Calculated properties

[DFT (r2SCAN)] BaTe3 in No. 113, [100] axis strained uniaxially by +2.4%: calculated VBM–CBM gap = 0.88 eV